First-principles data

r2SCAN+D3 run on amorphous Sb24Si12S64 (remark: a learned potential made the glass) finished: formation energy per atom = -0.372 eV per atom
r2SCAN+D3 run on amorphous Ge38As10Si10Se42 (remark: a learned potential made the glass) finished: formation energy per atom = -0.121 eV per atom
r2SCAN+D3 run on amorphous As28Sb8Se35.2Te28.8 (remark: a learned potential made the glass) finished: formation energy per atom = 0.009 eV per atom
r2SCAN+D3 run on amorphous Ge28Si17Sb8S29.1Te17.9 (remark: a learned potential made the glass) finished: formation energy per atom = -0.157 eV per atom
r2SCAN+D3 run on amorphous As30Sb20Se26.5Te23.5 (remark: a learned potential made the glass) finished: formation energy per atom = -0.003 eV per atom
r2SCAN run on amorphous Si56Mg25Al10La9 oxide (remark: a learned potential made the glass) finished: formation energy per atom = -3.014 eV per atom
r2SCAN run on amorphous 61.1SiO2-19.7Ta2O5-7.6Al2O3-11.5TiO2 (mol%) (remark: a learned potential made the glass) finished: formation energy per atom = -2.956 eV per atom
r2SCAN run on amorphous Si0.38Al0.34Y0.28O1.01N0.454 (remark: a learned potential made the glass) finished: formation energy per atom = -2.625 eV per atom
r2SCAN+D3 run on amorphous Sb9Ga7Se58.8Te25.2 (remark: a learned potential made the glass) finished: formation energy per atom = -0.077 eV per atom
r2SCAN+D3 run on amorphous Sb24Ge5Se53.2Te17.8 (remark: a learned potential made the glass) finished: formation energy per atom = -0.107 eV per atom
r2SCAN run on amorphous Si0.4La0.37Al0.23O1.236N0.309 (remark: a learned potential made the glass) finished: formation energy per atom = -2.891 eV per atom
r2SCAN run on amorphous Si83Y11Al6 oxide (remark: a learned potential made the glass) finished: formation energy per atom = -3.002 eV per atom
r2SCAN+D3 run on amorphous As40Sb15Te45 (remark: a learned potential made the glass) finished: formation energy per atom = 0.077 eV per atom
r2SCAN+D3 run on amorphous Ge25Sb9Te66 (remark: a learned potential made the glass) finished: formation energy per atom = 0.040 eV per atom
r2SCAN+D3 run on amorphous Si10As6Te62.2Se21.8 (remark: a learned potential made the glass) finished: formation energy per atom = -0.012 eV per atom
r2SCAN+D3 run on amorphous As39Ga9Se30.2Te21.8 (remark: a learned potential made the glass) finished: formation energy per atom = -0.071 eV per atom
r2SCAN run on amorphous Si36Al27La20Y17 oxide (remark: a learned potential made the glass) finished: formation energy per atom = -3.303 eV per atom
r2SCAN+D3 run on amorphous Ge18Si17Te65 (remark: a learned potential made the glass) finished: formation energy per atom = 0.039 eV per atom
r2SCAN run on amorphous Si0.59Al0.41O1.261N0.356 (remark: a learned potential made the glass) finished: formation energy per atom = -2.510 eV per atom
r2SCAN+D3 run on amorphous As26Si20S54 (remark: a learned potential made the glass) finished: formation energy per atom = -0.383 eV per atom
r2SCAN+D3 run on amorphous As21Ga14Se65 (remark: a learned potential made the glass) finished: formation energy per atom = -0.208 eV per atom
r2SCAN run on amorphous Si0.57Ta0.43O1.225N0.66 (remark: a learned potential made the glass) finished: formation energy per atom = -2.142 eV per atom
r2SCAN+D3 run on amorphous As33Ge9Si9S39.7Se9.3 (remark: a learned potential made the glass) finished: formation energy per atom = -0.202 eV per atom
r2SCAN+D3 run on amorphous Ge40Si20Se31.2S8.8 (remark: a learned potential made the glass) finished: formation energy per atom = -0.097 eV per atom
r2SCAN+D3 run on amorphous Ge22Si11Te67 (remark: a learned potential made the glass) finished: formation energy per atom = 0.042 eV per atom
r2SCAN run on amorphous Si0.77La0.23O1.302N0.389 (remark: a learned potential made the glass) finished: formation energy per atom = -2.622 eV per atom
r2SCAN run on amorphous 84.4SiO2-15.6La2O3 (mol%) (remark: a learned potential made the glass) finished: formation energy per atom = -3.123 eV per atom
r2SCAN run on amorphous Si67Al25La8 oxynitride with 11% N (remark: a learned potential made the glass) finished: formation energy per atom = -2.788 eV per atom
r2SCAN run on amorphous Si0.72La0.28O1.307N0.369 (remark: a learned potential made the glass) finished: formation energy per atom = -2.701 eV per atom
r2SCAN run on amorphous 80SiO2-14.3Y2O3-5.7SrO (mol%) (remark: a learned potential made the glass) finished: formation energy per atom = -3.156 eV per atom
r2SCAN run on amorphous Al0.62Si0.38O1.01N0.454 (remark: a learned potential made the glass) finished: formation energy per atom = -2.394 eV per atom
r2SCAN run on amorphous Si66Al19Ti9Mg6 oxide (remark: a learned potential made the glass) finished: formation energy per atom = -2.965 eV per atom